- low quartz (silicon(IV) oxide), defect pair of a phosphorus-for-silicon substitution and a hydrogen interstitial (P_Si–H_i), charge +1, spin 1/2, about C1 symmetry, nucleus: Si with 4 O at 1.59 to 1.68 Å, 2.83 Å from the atom with the most spin: PBEsol on HSE06 geometries (remark: this charge is never the stable one) N↑ − N↓ in the atom's Voronoi cell 0.002 electrons
- bare TiN(100), reaction Ru(dmbd)(CO)3 → Ru(dmbd)(CO)2* + CO* (Ru(dmbd)(CO)3 = tricarbonyl(2,3-dimethylbutadiene)ruthenium) at a full inhibitor layer of trimethoxy(propyl)silane (bound by Si(nPr)(OMe)3 → SiC5H13O2* + CH3O*; 1.7 per nm²), 1.78 nm² cell, gas at 10 Pa: transition-state theory on r2SCAN+rVV10 (remark: not checked against measurements; an unconfirmed saddle; its electronic state is in doubt; the product can fall back, so it assumes a further step that takes 1 s; with estimated vibrations) base-10 logarithm of the per-site net rate in s⁻¹ at 150 °C, assuming no competing reactions -18.4, base-10 logarithm of the per-site net rate in s⁻¹ at 250 °C, assuming no competing reactions -18.0, base-10 logarithm of the per-site net rate in s⁻¹ at 350 °C, assuming no competing reactions -17.8
- cleavage of the Ge–H bond in the germanium cluster model GeH(GeH3)2–H by HCl in aqueous solution, 3 more waters included explicitly, 1 mol dm⁻³ etchant with its components already associated, proceeds directly with no adduct: B3LYP-D4/C-PCM (remark: this method missed its lab check; ωB97M-V's barriers for Ge and SiGe are far above those from measured etch rates) Gibbs free energy rise ΔG (25 °C, between the two barrier-defining points of ωB97M-V) 114.6 kJ mol⁻¹
- shorted capacitor of wurtzite Al0.67Sc0.33N (0001) on Ti-ended TiN(111) and under Ru(0001), 8 cation planes thick, ordered alloy with zigzag chains of the rarer cation, rock-salt TiN and hcp Ru strained to fit the film, abrupt single-domain model, polarized away from the top interface, planes counted from the interface that the polarization points away from: r2SCAN+rVV10 (remark: not checked against measurements; the bottom electrode is strained by up to 5.6%) average cation Bader charge in cation layer 1 2.21 e, average cation Bader charge in cation layer 2 2.23 e, average cation Bader charge in cation layer 3 2.23 e, average cation Bader charge in cation layer 4 2.23 e, average cation Bader charge in cation layer 5 2.23 e, average cation Bader charge in cation layer 6 2.23 e
- gaseous ZrBr, name: zirconium monobromide: ωB97X-D3(BJ) (remark: a ground state's spin is unsure) zero-point vibrational energy (ZPVE) 0.017 eV, harmonic vibrational frequency 275 cm⁻¹
- amorphous Si3N4, surface groups: 4.3 NH2/nm² + 4.3 NH/nm², reaction N-H* + MoO2Cl2 → N-MoO2Cl* + HCl at a full inhibitor layer of acetic acid (bound by AcOH + NH2* → C2H3O2* + NH3; 4.3 per nm²), less one molecule per cell,, A = 1.16 nm² per cell: ωB97M-V//r2SCAN+rVV10 (remark: not checked against measurements; its edge-sharing tetrahedra may be unusually reactive; one patch of a glass that a learned potential made; the slab has a lower form) TS energy relative to separated reactants -0.08 eV, reaction barrier from the adsorbed state 1.30 eV, E(adsorbed products) − E(separated reactants) -0.49 eV, reaction energy between isolated reactants and isolated products -0.11 eV
- gaseous Ir(PMe3)⁺, triplet, cation of: (trimethylphosphine)iridium: ωB97X-D3(BJ) Hirshfeld charge q(Ir) 0.38 e, Hirshfeld charge on the trimethylphosphine ligand 0.62 e, Hirshfeld spin population on the Ir atom 1.95, net spin population on the trimethylphosphane ligand from Hirshfeld partitioning 0.05
- amorphous InGaZnO_x (In/Ga/Zn molar ratio 4/2/3), Zn atom (bonded to 5 O; to 4 O without the defect; 3.36 Å from the defect) at an O vacancy holding one H (charge +1; as H on metal; the missing O was bonded to 1 In, 1 Ga and 2 Zn; nearest metals Zn at 1.8 Å, Zn at 2.1 Å, In at 2.5 Å, Ga at 2.9 Å and Zn at 3.4 Å): HSE06 on r2SCAN geometries (remark: such values missed their lab check; a learned potential made the glass) ⁶⁷Zn NMR quadrupolar coupling parameter C_Q 43.6 MHz
- α-germanium, substitutional calcium (CaGe), charge state -2, off-site Ca (interstitial–vacancy-like), free-carrier scattering neglected, defect concentration 1×10²⁰ cm⁻³: r2SCAN + T-matrix and Boltzmann transport (remark: this method missed its lab check on dopants that give free carriers) average inverse relaxation time for phonon-defect scattering at 0.5 THz 0.24 ns⁻¹, average inverse relaxation time for phonon-defect scattering at 1 THz 5.2 ns⁻¹, average inverse relaxation time for phonon-defect scattering at 1.5 THz 150 ns⁻¹, average inverse relaxation time for phonon-defect scattering at 2 THz 130 ns⁻¹, average inverse relaxation time for phonon-defect scattering at 3 THz 100 ns⁻¹, average inverse relaxation time for phonon-defect scattering at 4 THz 75 ns⁻¹
- Al (aluminium) (Fm-3m), interstitial-substitutional N-S pair, with S replacing Al and displaced from the ideal lattice site,, 108-site supercell, N–S distance 3.15 Å, no shared host neighbors, N coordinated by 4 Al and S by 3 Al: DFT (r2SCAN) (remark: not checked against measurements; may include binding to the vacancy beside S) E_bind (> 0 attractive, < 0 repulsive) 0.475 eV
- tetragonal perovskite barium metatitanate, lanthanum-for-titanium substitution (LaTi), at the chemical-potential limit giving the lowest formation energy, Δμ(La) = -7.53 eV, Δμ(Ti) = -8.88 eV (elemental references): r2SCAN with HSE06 band edges (remark: the perfect host is probably unstable at 0 K; not checked against measurements) defect formation energy at the valence band maximum (q = +1) 3.70 eV, defect formation energy at the valence band maximum (q = -1) 3.15 eV, defect formation enthalpy with the Fermi energy at midgap 1.49 eV
- c-elemental silicon, germanium interstitial (Ge_i), charge 0, atom: Si with 6 Si at 2.32 to 2.95 Å and 1 Ge at 2.45 Å, part of the defect: PBEsol ΔSCF on r2SCAN geometries (remark: such values missed their lab check; one k-point can split like atoms by about 0.3 eV; the frozen core may make Si's shifts 10 to 20% too large) Si 2p core-level shift relative to the perfect crystal 0.00 eV
- isolated neutral V–Mn diatomic system, pair energy minus the sum of the isolated-atom energies, lowest state found: scalar-relativistic LDA (remark: not checked against measurements) energy relative to the separated atoms at R = 1.1 Å 20.15 eV, energy relative to the separated atoms at R = 1.2 Å 7.230 eV, energy relative to the separated atoms at R = 1.3 Å 0.170 eV, energy relative to the separated atoms at R = 1.4 Å -3.301 eV, energy relative to the separated atoms at R = 1.5 Å -4.687 eV, energy relative to the separated atoms at R = 1.6 Å -4.925 eV
- an isolated pair of neutral Si and Hg atoms, lowest electronic state found, relative to the separate atoms: scalar-relativistic Hartree-Fock (remark: not checked against measurements) energy relative to the separated atoms at R = 0.25 Å 10434.2 eV, energy relative to the separated atoms at R = 0.3 Å 6693.9 eV, energy relative to the separated atoms at R = 0.35 Å 4512.1 eV, energy relative to the separated atoms at R = 0.4 Å 3148.1 eV, energy relative to the separated atoms at R = 0.45 Å 2241.7 eV, energy relative to the separated atoms at R = 0.5 Å 1625.9 eV
- SnF2⁻ formation by gas-phase elimination of atomic O from SnOF2⁻: ωB97M-V//ωB97X-D3(BJ) (remark: not checked against measurements) fragmentation energy at 0 K 3.85 eV
- an O vacancy in amorphous InGaZnO4 (cooled at 3 K/ps), 168-atom sample no. 8: HSE06 (relaxed in HSE06) + transition-state theory with r2SCAN prefactors (remark: a learned potential made the glass; not checked against measurements; corrected for the glass's own relaxation) diffusion activation energy of the defect (charge state +2, 100–400 °C) 1.64 eV, lg(D0 / cm² s⁻¹), charge state +2, Arrhenius fit over 100–400 °C -1.4
- Ru(cyclo[CCHCHCHCH])Cp adsorbed on Ru(10-15): rev-vdW-DF2 shortest Ru_ads–Ru_surf distance 2.52 angstrom, shortest interfacial C–Ru bond, adsorbate C to surface Ru 2.14 angstrom, max. C-C bond length (adsorbate) 1.49 angstrom, maximum Ru–C bond distance in the adsorbate 2.49 angstrom
- CH3Cl/Rh(211) adsorption system: r2SCAN+rVV10//rev-vdW-DF2 (remark: the same calculation in rev-vdW-DF2 missed its lab check on binding energies; the slab's lower magnetic state isn't used) harmonic ΔG_ads at 200 °C, 10 Pa 0.05 eV, harmonic ΔG_ads at 300 °C, 10 Pa 0.26 eV, harmonic ΔG_ads at 400 °C, 10 Pa 0.47 eV
- reaction MoH(Cp)* → MoH* + (Cp)* on Mo(111): optB88-vdW//rev-vdW-DF2 (remark: the same calculation in rev-vdW-DF2 missed its lab check) Ea from the adsorbed reactant 1.03 eV
- CoSi (P213), free-standing 1.27 nm thick (111) film, 20 atomic layers, unlike faces with the top one Co-terminated and cut 0.71 Å above the next Si layer: PBEsol on rescaled r2SCAN geometries (remark: not checked against measurements) excess energy with respect to bulk at 0 K 0.282 eV atom⁻¹, surface excess energy based on nominal area at 0 K 2.71 J/m^2
- Heusler Cu2ZrIn, geometry optimized at the r²SCAN level: LAK ρ₀λ product (constant mean free path approximation) 13.2 ×10⁻¹⁶ Ω m²
- anatase-phase TiO2 in which 2 Sc and 2 Ta replace Ti atoms in a cell of 8 formula units, lowest-energy configuration in the search, zero-stress geometry, symmetry P-1, a ≤ b along the parent anatase axes: r2SCAN+rVV10 (remark: not checked against measurements) lattice constant a 3.851 angstrom, length of lattice vector b 3.852 angstrom, cell parameter along the c axis 9.864 angstrom, volume per formula unit 36.58 Å3, max. cell-angle deviation from 90° 0.3 deg
- rutile germanium(IV) oxide (P4_2/mnm), defect pair of a nitrogen-for-oxygen substitution and a missing oxygen atom (NO–VO), charge +2, spin 1/2, about C2v symmetry, nucleus: O with 3 Ge at 1.87 to 1.90 Å, 5.15 Å from the atom with the most spin, mean of 4 alike: hybrid DFT (HSE06) principal component of A(¹⁷O) with the smallest absolute value -0.14 MHz, ¹⁷O A-tensor eigenvalue of intermediate magnitude -0.18 MHz, ¹⁷O A-tensor eigenvalue of largest magnitude -1.30 MHz, core-polarisation term of the isotropic ¹⁷O HFCC 0.24 MHz
- trigonal Te (P3121), Se on Te's site: hybrid DFT (HSE06) shortest Se–Te bond length, q = 0 2.59 angstrom, Se off-site displacement, q = 0 0.20 angstrom